First-principles data

At the r2SCAN + spin-orbit coupling + Boltzmann transport with a constant mean free path level, Heusler AlPd2Sc (Fm-3m) (r2SCAN-relaxed structure) (remark: not checked against measurements; the lattice has imaginary phonons at 295 K in one or more functionals) shows a relative resistivity change in a transverse magnetic field (orbital effect, averaged over three axes, B times mean free path of 100 T nm) of 0.72 %, a relative resistivity change in a transverse magnetic field (orbital effect, averaged over three axes, B times mean free path of 1000 T nm) of 25 %, a longitudinal Lorentz-force magnetoresistance Δρ/ρ0 (three-axis mean, B × mean free path = 100 T nm) of 0.26 % and a longitudinal Lorentz-force magnetoresistance Δρ/ρ0 (three-axis mean, B × mean free path = 1000 T nm) of 7.3 %.

According to r2SCAN + Boltzmann transport with a constant mean free path, γ-H3NiZr (structure optimized with r2SCAN, axes chosen so that b > c > a) (remark: not checked against measurements) has a relative resistivity change in a transverse magnetic field (orbital effect, averaged over three axes, B times mean free path of 100 T nm) of 0.58 %, a relative resistivity change in a transverse magnetic field (orbital effect, averaged over three axes, B times mean free path of 1000 T nm) of 21 %, a longitudinal Lorentz-force magnetoresistance Δρ/ρ0 (three-axis mean, B × mean free path = 100 T nm) of 0.15 % and a longitudinal Lorentz-force magnetoresistance Δρ/ρ0 (three-axis mean, B × mean free path = 1000 T nm) of 5.7 %.

According to r2SCAN + Boltzmann transport with a constant mean free path, Au4Ca3 (R-3) (r2SCAN-relaxed structure) (remark: not checked against measurements) has a relative resistivity change in a transverse magnetic field (orbital effect, averaged over three axes, B times mean free path of 100 T nm) of 4.2 %, a relative resistivity change in a transverse magnetic field (orbital effect, averaged over three axes, B times mean free path of 1000 T nm) of 91 %, a longitudinal Lorentz-force magnetoresistance Δρ/ρ0 (three-axis mean, B × mean free path = 100 T nm) of 2.2 % and a longitudinal Lorentz-force magnetoresistance Δρ/ρ0 (three-axis mean, B × mean free path = 1000 T nm) of 37 %.

According to PBEsol + Boltzmann transport with a constant mean free path, L12 Pd3Ti (r2SCAN-relaxed structure) (remark: not checked against measurements) has a relative resistivity change in a transverse magnetic field (orbital effect, averaged over three axes, B times mean free path of 100 T nm) of 0.74 %, a relative resistivity change in a transverse magnetic field (orbital effect, averaged over three axes, B times mean free path of 1000 T nm) of 37 %, a longitudinal Lorentz-force magnetoresistance Δρ/ρ0 (three-axis mean, B × mean free path = 100 T nm) of 0.11 % and a longitudinal Lorentz-force magnetoresistance Δρ/ρ0 (three-axis mean, B × mean free path = 1000 T nm) of 0.89 %.

At the LAK + Boltzmann transport with a constant mean free path level, PdSbSe (P213) (r2SCAN-relaxed structure) (remark: not checked against measurements) shows a relative resistivity change in a transverse magnetic field (orbital effect, averaged over three axes, B times mean free path of 100 T nm) of 1.7 %, a relative resistivity change in a transverse magnetic field (orbital effect, averaged over three axes, B times mean free path of 1000 T nm) of 62 %, a longitudinal Lorentz-force magnetoresistance Δρ/ρ0 (three-axis mean, B × mean free path = 100 T nm) of 0.80 % and a longitudinal Lorentz-force magnetoresistance Δρ/ρ0 (three-axis mean, B × mean free path = 1000 T nm) of 20 %.

At the r2SCAN + spin-orbit coupling + Boltzmann transport with a constant mean free path level, Cu3AsS4 (P-43m) (r2SCAN structure) (remark: not checked against measurements) shows a relative resistivity change in a transverse magnetic field (orbital effect, averaged over three axes, B times mean free path of 100 T nm) of 1.5 %, a relative resistivity change in a transverse magnetic field (orbital effect, averaged over three axes, B times mean free path of 1000 T nm) of 54 %, a longitudinal Lorentz-force magnetoresistance Δρ/ρ0 (three-axis mean, B × mean free path = 100 T nm) of 1.3 % and a longitudinal Lorentz-force magnetoresistance Δρ/ρ0 (three-axis mean, B × mean free path = 1000 T nm) of 26 %.

At the r2SCAN + spin-orbit coupling + Boltzmann transport with a constant mean free path level, L12 InMg3 (Pm-3m) (r2SCAN-relaxed structure) (remark: not checked against measurements) shows a relative resistivity change in a transverse magnetic field (orbital effect, averaged over three axes, B times mean free path of 100 T nm) of 2.2 %, a relative resistivity change in a transverse magnetic field (orbital effect, averaged over three axes, B times mean free path of 1000 T nm) of 47 %, a longitudinal Lorentz-force magnetoresistance Δρ/ρ0 (three-axis mean, B × mean free path = 100 T nm) of 1.6 % and a longitudinal Lorentz-force magnetoresistance Δρ/ρ0 (three-axis mean, B × mean free path = 1000 T nm) of 27 %.

According to PBEsol + Boltzmann transport with a constant mean free path, L12 Pt3Ti (r2SCAN-relaxed structure) (remark: not checked against measurements) has a relative resistivity change in a transverse magnetic field (orbital effect, averaged over three axes, B times mean free path of 100 T nm) of 2.5 %, a relative resistivity change in a transverse magnetic field (orbital effect, averaged over three axes, B times mean free path of 1000 T nm) of 75 %, a longitudinal Lorentz-force magnetoresistance Δρ/ρ0 (three-axis mean, B × mean free path = 100 T nm) of 0.38 % and a longitudinal Lorentz-force magnetoresistance Δρ/ρ0 (three-axis mean, B × mean free path = 1000 T nm) of 6.1 %.

At the PBEsol + Boltzmann transport with a constant mean free path level, In3MgSr (I-4m2) (r2SCAN-relaxed structure) (remark: not checked against measurements) shows a relative resistivity change in a transverse magnetic field (orbital effect, averaged over three axes, B times mean free path of 100 T nm) of 1.1 %, a relative resistivity change in a transverse magnetic field (orbital effect, averaged over three axes, B times mean free path of 1000 T nm) of 38 %, a longitudinal Lorentz-force magnetoresistance Δρ/ρ0 (three-axis mean, B × mean free path = 100 T nm) of 0.27 % and a longitudinal Lorentz-force magnetoresistance Δρ/ρ0 (three-axis mean, B × mean free path = 1000 T nm) of 8.6 %.

At the r2SCAN + Boltzmann transport with a constant mean free path level, In4IrSr (Pmma) (structure optimized with r2SCAN, axes chosen so that a > c > b) (remark: not checked against measurements) shows a relative resistivity change in a transverse magnetic field (orbital effect, averaged over three axes, B times mean free path of 100 T nm) of 1.7 %, a relative resistivity change in a transverse magnetic field (orbital effect, averaged over three axes, B times mean free path of 1000 T nm) of 51 %, a longitudinal Lorentz-force magnetoresistance Δρ/ρ0 (three-axis mean, B × mean free path = 100 T nm) of 0.51 % and a longitudinal Lorentz-force magnetoresistance Δρ/ρ0 (three-axis mean, B × mean free path = 1000 T nm) of 9.1 %.

At the PBEsol + Boltzmann transport with a constant mean free path level, La2PBr2 (P-3m1) (r2SCAN structure) (remark: not checked against measurements; without dispersion, so weakly bound layers or chains may lie too far apart) shows a relative resistivity change in a transverse magnetic field (orbital effect, averaged over three axes, B times mean free path of 100 T nm) of 0.44 %, a relative resistivity change in a transverse magnetic field (orbital effect, averaged over three axes, B times mean free path of 1000 T nm) of 30 %, a longitudinal Lorentz-force magnetoresistance Δρ/ρ0 (three-axis mean, B × mean free path = 100 T nm) of 0.16 % and a longitudinal Lorentz-force magnetoresistance Δρ/ρ0 (three-axis mean, B × mean free path = 1000 T nm) of 12 %.

According to LAK + Boltzmann transport with a constant mean free path, rock-salt SnSb (Fm-3m) (r2SCAN structure) (remark: not checked against measurements; without dispersion, so weakly bound layers or chains may lie too far apart) has a relative resistivity change in a transverse magnetic field (orbital effect, averaged over three axes, B times mean free path of 100 T nm) of 0.81 %, a relative resistivity change in a transverse magnetic field (orbital effect, averaged over three axes, B times mean free path of 1000 T nm) of 16 %, a longitudinal Lorentz-force magnetoresistance Δρ/ρ0 (three-axis mean, B × mean free path = 100 T nm) of 0.12 % and a longitudinal Lorentz-force magnetoresistance Δρ/ρ0 (three-axis mean, B × mean free path = 1000 T nm) of 4.3 %.

According to r2SCAN + spin-orbit coupling + Boltzmann transport with a constant mean free path, BGe3Ta5 (P63/mcm) (r2SCAN-relaxed structure) (remark: not checked against measurements) has a relative resistivity change in a transverse magnetic field (orbital effect, averaged over three axes, B times mean free path of 100 T nm) of 3.1 %, a relative resistivity change in a transverse magnetic field (orbital effect, averaged over three axes, B times mean free path of 1000 T nm) of 80 %, a longitudinal Lorentz-force magnetoresistance Δρ/ρ0 (three-axis mean, B × mean free path = 100 T nm) of 1.3 % and a longitudinal Lorentz-force magnetoresistance Δρ/ρ0 (three-axis mean, B × mean free path = 1000 T nm) of 22 %.

At the r2SCAN + spin-orbit coupling + Boltzmann transport with a constant mean free path level, L12 zirconium trialuminide (Pm-3m) (r2SCAN-relaxed structure) (remark: not checked against measurements) shows a relative resistivity change in a transverse magnetic field (orbital effect, averaged over three axes, B times mean free path of 100 T nm) of 1.0 %, a relative resistivity change in a transverse magnetic field (orbital effect, averaged over three axes, B times mean free path of 1000 T nm) of 32 %, a longitudinal Lorentz-force magnetoresistance Δρ/ρ0 (three-axis mean, B × mean free path = 100 T nm) of 0.56 % and a longitudinal Lorentz-force magnetoresistance Δρ/ρ0 (three-axis mean, B × mean free path = 1000 T nm) of 12 %.

At the HSE06 + Boltzmann transport with a constant mean free path level, LuRh2 Laves phase (r2SCAN-relaxed structure) (remark: not checked against measurements) shows a relative resistivity change in a transverse magnetic field (orbital effect, averaged over three axes, B times mean free path of 100 T nm) of 2.7 %, a relative resistivity change in a transverse magnetic field (orbital effect, averaged over three axes, B times mean free path of 1000 T nm) of 59 %, a longitudinal Lorentz-force magnetoresistance Δρ/ρ0 (three-axis mean, B × mean free path = 100 T nm) of 0.93 % and a longitudinal Lorentz-force magnetoresistance Δρ/ρ0 (three-axis mean, B × mean free path = 1000 T nm) of 14 %.

At the r2SCAN + Boltzmann transport with a constant mean free path level, B33 HfNi (structure optimized with r2SCAN, axes chosen so that b > c > a) (remark: not checked against measurements) shows a relative resistivity change in a transverse magnetic field (orbital effect, averaged over three axes, B times mean free path of 100 T nm) of 0.96 %, a relative resistivity change in a transverse magnetic field (orbital effect, averaged over three axes, B times mean free path of 1000 T nm) of 34 %, a longitudinal Lorentz-force magnetoresistance Δρ/ρ0 (three-axis mean, B × mean free path = 100 T nm) of 0.54 % and a longitudinal Lorentz-force magnetoresistance Δρ/ρ0 (three-axis mean, B × mean free path = 1000 T nm) of 17 %.

At the HSE06 + Boltzmann transport with a constant mean free path level, ZrNi2Si2 (I4/mmm) (r2SCAN structure) (remark: not checked against measurements) shows a relative resistivity change in a transverse magnetic field (orbital effect, averaged over three axes, B times mean free path of 100 T nm) of 0.67 %, a relative resistivity change in a transverse magnetic field (orbital effect, averaged over three axes, B times mean free path of 1000 T nm) of 23 %, a longitudinal Lorentz-force magnetoresistance Δρ/ρ0 (three-axis mean, B × mean free path = 100 T nm) of 0.29 % and a longitudinal Lorentz-force magnetoresistance Δρ/ρ0 (three-axis mean, B × mean free path = 1000 T nm) of 15 %.

According to PBEsol + Boltzmann transport with a constant mean free path, pyrite-type NiAs2 (Pa-3) (r2SCAN structure) (remark: not checked against measurements) has a relative resistivity change in a transverse magnetic field (orbital effect, averaged over three axes, B times mean free path of 100 T nm) of 2.6 %, a relative resistivity change in a transverse magnetic field (orbital effect, averaged over three axes, B times mean free path of 1000 T nm) of 110 %, a longitudinal Lorentz-force magnetoresistance Δρ/ρ0 (three-axis mean, B × mean free path = 100 T nm) of 0.56 % and a longitudinal Lorentz-force magnetoresistance Δρ/ρ0 (three-axis mean, B × mean free path = 1000 T nm) of 7.1 %.

At the PBEsol + Boltzmann transport with a constant mean free path level, AsPdSr (P63/mmc) (r2SCAN-relaxed structure) (remark: not checked against measurements) shows a relative resistivity change in a transverse magnetic field (orbital effect, averaged over three axes, B times mean free path of 100 T nm) of 0.37 %, a relative resistivity change in a transverse magnetic field (orbital effect, averaged over three axes, B times mean free path of 1000 T nm) of 19 %, a longitudinal Lorentz-force magnetoresistance Δρ/ρ0 (three-axis mean, B × mean free path = 100 T nm) of 0.12 % and a longitudinal Lorentz-force magnetoresistance Δρ/ρ0 (three-axis mean, B × mean free path = 1000 T nm) of 2.8 %.

According to PBEsol + Boltzmann transport with a constant mean free path, AsCV2 MAX phase (r2SCAN-relaxed structure) (remark: not checked against measurements) has a relative resistivity change in a transverse magnetic field (orbital effect, averaged over three axes, B times mean free path of 100 T nm) of 0.80 %, a relative resistivity change in a transverse magnetic field (orbital effect, averaged over three axes, B times mean free path of 1000 T nm) of 26 %, a longitudinal Lorentz-force magnetoresistance Δρ/ρ0 (three-axis mean, B × mean free path = 100 T nm) of 0.42 % and a longitudinal Lorentz-force magnetoresistance Δρ/ρ0 (three-axis mean, B × mean free path = 1000 T nm) of 12 %.

According to HSE06 + Boltzmann transport with a constant mean free path, AgAuZn2 (Fm-3m) (r2SCAN structure) (remark: not checked against measurements) has a relative resistivity change in a transverse magnetic field (orbital effect, averaged over three axes, B times mean free path of 100 T nm) of 0.58 %, a relative resistivity change in a transverse magnetic field (orbital effect, averaged over three axes, B times mean free path of 1000 T nm) of 19 %, a longitudinal Lorentz-force magnetoresistance Δρ/ρ0 (three-axis mean, B × mean free path = 100 T nm) of 0.24 % and a longitudinal Lorentz-force magnetoresistance Δρ/ρ0 (three-axis mean, B × mean free path = 1000 T nm) of 9.2 %.

At the r2SCAN + Boltzmann transport with a constant mean free path level, CuPSr (P63/mmc) (r2SCAN-relaxed structure) (remark: not checked against measurements; its Fermi surface is small, so slight doping could change this greatly; it has a gap, or nearly one, in some functional, so may be no metal) shows a relative resistivity change in a transverse magnetic field (orbital effect, averaged over three axes, B times mean free path of 100 T nm) of 3.6 %, a relative resistivity change in a transverse magnetic field (orbital effect, averaged over three axes, B times mean free path of 1000 T nm) of 220 %, a longitudinal Lorentz-force magnetoresistance Δρ/ρ0 (three-axis mean, B × mean free path = 100 T nm) of 0.12 % and a longitudinal Lorentz-force magnetoresistance Δρ/ρ0 (three-axis mean, B × mean free path = 1000 T nm) of 1.8 %.

At the PBEsol + Boltzmann transport with a constant mean free path level, Pd5HgSe (P4/mmm) (r2SCAN structure) (remark: not checked against measurements) shows a relative resistivity change in a transverse magnetic field (orbital effect, averaged over three axes, B times mean free path of 100 T nm) of 2.5 %, a relative resistivity change in a transverse magnetic field (orbital effect, averaged over three axes, B times mean free path of 1000 T nm) of 54 %, a longitudinal Lorentz-force magnetoresistance Δρ/ρ0 (three-axis mean, B × mean free path = 100 T nm) of 0.67 % and a longitudinal Lorentz-force magnetoresistance Δρ/ρ0 (three-axis mean, B × mean free path = 1000 T nm) of 15 %.

At the r2SCAN + Boltzmann transport with a constant mean free path level, CsCl-type RhY (r2SCAN-relaxed structure) (remark: not checked against measurements) shows a relative resistivity change in a transverse magnetic field (orbital effect, averaged over three axes, B times mean free path of 100 T nm) of 3.8 %, a relative resistivity change in a transverse magnetic field (orbital effect, averaged over three axes, B times mean free path of 1000 T nm) of 68 %, a longitudinal Lorentz-force magnetoresistance Δρ/ρ0 (three-axis mean, B × mean free path = 100 T nm) of 0.33 % and a longitudinal Lorentz-force magnetoresistance Δρ/ρ0 (three-axis mean, B × mean free path = 1000 T nm) of 3.9 %.